Computed values

We ran LDA on the (1 0 0) face of La3Fe2B2N3 [I4/mmm] (thickness t = 3.6 Å) and found that its net magnetization is 0.5 μ_B/atom.
We ran optPBE-vdW on RbNiBr3 [P6_3/mmc] (remark: not the ground state) and found that its net magnetization is 0.4 μ_B/atom.
When the (1 0 0) face of Ba2UCuO6 [I4/m] (thickness t = 5.7 Å) is calculated with GGA-PBEsol, the net magnetization is 0.1 μ_B/atom.
When ZrNbMn2 [Fm-3m] is calculated with r²SCAN-L, the net magnetization is 0.1 μ_B/atom.
When CoPdNi2 [P3m1] is calculated with HISS (remark: doubtful: the cells may be in different spin or electronic states, so their differences needn't come from the stated change), the net magnetization is 1.0 μ_B/atom.
We ran LDA on a (11-20)-oriented slab of LaCrAs2 (approximately 8 Å thick, indexed in the unit cell of the ordered structure) and found that its net magnetization is 0.7 μ_B/atom.
When a (001)-oriented slab of CeTeCl (film thickness ~8 Å) is calculated with TASK, the net magnetization is 0.3 μ_B/atom.
When the (1 1 0) face of DyVO4 [I4_1/amd] (thickness t = 5.0 Å) is calculated with r²SCAN, the net magnetization is 0.8 μ_B/atom.
We ran HSE on K2MnCl6 [Fm-3m] and found that its net magnetization is 0.3 μ_B/atom.
When Ba2UMnS6 [Fm-3m] is calculated with r²SCAN, the net magnetization is 0.5 μ_B/atom.
We ran HSE on a (001)-oriented slab of RuInO4 (approximately 8 Å thick, indexed in the unit cell of the ordered structure) (remark: not the ground state) and found that its net magnetization is 0.3 μ_B/atom.
When a (100)-oriented slab of MoFePtNi (film thickness ~7 Å) is calculated with optPBE-vdW, the net magnetization is 0.4 μ_B/atom.
When the (110) surface of CaIrO3 [Cmcm] (9.0 Å film) is calculated with r²SCAN (remark: doubtful), the net magnetization is 0.1 μ_B/atom.
When CaFe3O4 [Pm-3m] is calculated with GGA-PBEsol, the net magnetization is 1.5 μ_B/atom.
When the (0 1 0) face of MnPt2Zn8 [Immm] (thickness t = 10.5 Å) is calculated with optB88-vdW (remark: not the ground state), the net magnetization is 0.3 μ_B/atom.
When the (1 0 0) face of MnFe7 [I4/mmm] (thickness t = 5.9 Å) is calculated with r²SCAN, the net magnetization is 2.9 μ_B/atom.
We ran HSE on MnCo3B2 [Fmm2] and found that its net magnetization is 1.2 μ_B/atom.
When Fe5Si [P2/m] is calculated with GGA-PBEsol, the net magnetization is 1.4 μ_B/atom.
We ran HSE on the (0 1 0) face of RbCo3O6 [C2/m] (thickness t = 16.8 Å) and found that its net magnetization is 0.3 μ_B/atom.
When the (1 0 0) face of Cs2RbMnO4 [Imm2] (thickness t = 6.3 Å) is calculated with r²SCAN, the net magnetization is 0.2 μ_B/atom.
We ran GGA-PBEsol on a (100)-oriented slab of MgMnGe (~8 Å thick, outermost Mg replaced by In) and found that its net magnetization is 0.8 μ_B/atom.
We ran HSE on the (11-20) face of CoPtNi3 [R3m] (thickness t = 7.7 Å) and found that its net magnetization is 1.0 μ_B/atom.
When the (1 1 0) face of Cs2KNiF6 [Fm-3m] (thickness t = 6.3 Å) is calculated with WC, the net magnetization is 0.1 μ_B/atom.
We ran MS0 on the (10-10) face of Y3MnAl3Ge2 [P-62m] (thickness t = 17.9 Å) (remark: not the ground state) and found that its net magnetization is 0.3 μ_B/atom.